Calculated properties

formula, space group, case, method, result
YRh2As2, P4/nmm, "neutral Y vacancy, 30-atom cell", HSEsol, density of states within about 0.4 eV of the Fermi level 0.446 states/eV per atom
orthorhombic NbRh, "Pmma, No. 51", "Cd-for-Rh substitution (Cd_Rh) (site 1 of 2), 1 out of 12", DFT-PBEsol, density of states within about 0.4 eV of the Fermi level 0.852 states/eV per atom
Pt8PdAl2, P-1, -, r2SCAN+rVV10, density of states within about 0.4 eV of the Fermi level 0.660 states/eV per atom
rhombohedral Hf2ZnC, "R-3m, No. 166", "neutral C vacancy defect (Vac_C), 28 atoms/cell", DFT-r2SCAN, density of states within about 0.4 eV of the Fermi level 0.438 states/eV per atom
hexagonal ordered Hf0.25Zr0.75N, "P-6m2, No. 187", "Nb-for-Hf substitution (Nb_Hf), 1 out of 4", DFT-r2SCAN, density of states within about 0.4 eV of the Fermi level 0.272 states/eV per atom
orthorhombic Hf3Zr5Au8In4, "Amm2, No. 38", -, DFT-r2SCAN, density of states within about 0.4 eV of the Fermi level 0.536 states/eV per atom; shear modulus (Hill average) 60.56 GPa; Young's modulus (Hill average) 158.7 GPa; energy of mixing from Hf2Au2In and Zr2Au2In in the P42/mnm structure 1.031 meV/atom; Poisson's ratio (Hill average) 0.311; longitudinal speed of sound in a polycrystal 4.207 km/s
monoclinic Fe5Co2Ni, "Pm, No. 6", "neutral Ni vacancy defect (Vac_Ni), 32 atoms/cell", HSE12s, density of states within about 0.4 eV of the Fermi level 0.305 states/eV per atom; spin polarisation near the Fermi level -25.94 %; net spin moment of the cell 79.34 μB; largest spin moment on one atom 3.272 μB
RhIn2, P4/mmm, -, DFT-PBEsol, density of states within about 0.4 eV of the Fermi level 0.489 states/eV per atom
tetragonal VW2B2, "P4/mbm, No. 127", -, SG4, density of states within about 0.4 eV of the Fermi level 0.463 states/eV per atom
Ba4Pd3, I-43d, -, r2SCAN+rVV10, density of states within about 0.4 eV of the Fermi level 0.556 states/eV per atom
hexagonal Ta2Nb4CN5, "P-6m2, No. 187", "neutral N self-interstitial (N_i), 48 atoms/cell", DFT-PBEsol, density of states within about 0.4 eV of the Fermi level 0.197 states/eV per atom
monoclinic W3GaAl3Ge2, "C2, No. 5", "In-for-Al substitution (In_Al) (next to 3 Ga, 2 Ge and 5 W), 1 out of 9", r2SCAN+SOC, density of states within about 0.4 eV of the Fermi level 0.319 states/eV per atom
trigonal TiHf4NbC6, "P3m1, No. 156", "N-for-C substitution (N_C) (site 1 of 6), 1 out of 24", DFT-r2SCAN, density of states within about 0.4 eV of the Fermi level 0.179 states/eV per atom
hexagonal ScNi2Al3, "P63/mmc, No. 194", -, r2SCAN-L, density of states within about 0.4 eV of the Fermi level 0.416 states/eV per atom
tetragonal Hf3NbCN2, "I4mm, No. 107", -, SCAN+rVV10, density of states within about 0.4 eV of the Fermi level 0.401 states/eV per atom
tetragonal MoNi2Si2, "P4/mbm, No. 127", "Zn-for-Si substitution (Zn_Si), 1 out of 12", r2SCAN+SOC, density of states within about 0.4 eV of the Fermi level 0.430 states/eV per atom